Calculated properties

W4S2Te3Se3 (No. 6) was studied in rVV10, where its volume per atom equals 22.5 A^3/atom.